r2SCAN meta-GGA predicts that triclinic TlRe6Se8Cl3 in P-1 has a band centre from the valence band top (filled shells, Se 4p) of -2.89 eV, an electrons per atom (filled shells, Cl 3p) of 5.4 and a band centre from the valence band top (filled shells, Cl 3p) of -2.77 eV. r2SCAN+rVV10 predicts that trigonal InTiTe2 in P-3m1 has a shear modulus of 19.1 GPa, a Young's modulus of 49.4 GPa, a Poisson ratio of 0.29, a density of 6.24 g/cm³, a hydrostatic bulk modulus of 39.5 GPa and a universal anisotropy index of 0.50. r2SCAN meta-GGA predicts that hexagonal GeNb3O6 in P6_3/mcm has a mean Bader charge (Ge) of 1.37 e, a mean Bader charge (Nb) of 1.96 e and a mean Bader charge (O) of -1.21 e. r2SCAN meta-GGA predicts that monoclinic Ni2GaSe2S in Cc has a mean Bader charge (Ni) of 0.58 e, a mean Bader charge (Ga) of 1.10 e, a mean Bader charge (Se) of -0.70 e and a mean Bader charge (S) of -0.86 e. r2SCAN meta-GGA predicts that Ca2AgWO6 in P21/c has a field gradient Vzz (Ag) of 11.6 ×10²¹ V/m², a field gradient's asymmetry (Ag) of 0.18, a field gradient Vzz (Ca) of -2.96 ×10²¹ V/m², a field gradient's asymmetry (Ca) of 0.44, a quadrupole coupling size (Ca) of 2.92 MHz and a highest NQR line (Ca) of 0.613 MHz. r2SCAN shifted to the HSE06 gap gives tetragonal Ba3Pa2O5N2 in I4/mmm an onset of direct absorption at 1 per μm of 3.65 eV, a calculated onset above band gap of 0.30 eV, an onset of direct absorption at 10 per μm of 3.98 eV, a direct absorption at 589 nm of 0.00 per μm and an efficiency of an ideal solar cell 0.5 μm thick by direct absorption of 0.7 %. r2SCAN meta-GGA gives tetragonal AgAu5 in P4/mmm a volume of 17.5 Å³/atom. r2SCAN meta-GGA gives monoclinic U3Hf2ZrN6 in C2/m a mean Bader basin volume (U) of 17.8 Å³, a mean Bader basin volume (Hf) of 10.9 Å³, a mean Bader basin volume (Zr) of 11.3 Å³ and a mean Bader basin volume (N) of 11.9 Å³. r2SCAN+U+rVV10 gives Ti2I5Br in Amm2 a distance to the next valence band of its spin of 0.14 eV. r2SCAN meta-GGA gives orthorhombic Mg2Ir2Al in Immm a volume of 16.8 Å³/atom. r2SCAN meta-GGA gives orthorhombic Ca2Al2Hf2O9 in Pbcn a distance to the next valence band of 0.00 eV. r2SCAN meta-GGA predicts that hexagonal SmAuPb in P6_3/mmc has an interband ε2 (3 eV) of 13 and an interband ε2 (5 eV) of 9.5. r2SCAN meta-GGA predicts that tetragonal MnGe2Te2F2 in P-4m2 has a density of 5.61 g/cm³. r2SCAN meta-GGA gives omega-titanium an interband ε2 (0.5 eV) of 85, an interband ε2 (0.75 eV) of 47, an interband ε2 (1 eV) of 35, an interband ε2 (1.25 eV) of 31, an interband ε2 (1.5 eV) of 26 and an interband ε2 (2 eV) of 28. r2SCAN meta-GGA gives U2Ni3PtSi4 in P-4m2 a states at the Fermi level of 0.65 per eV per atom. r2SCAN+rVV10 gives rhombohedral Ca6N2Te3 in R-3c an electron effective mass of 1.20 m_e.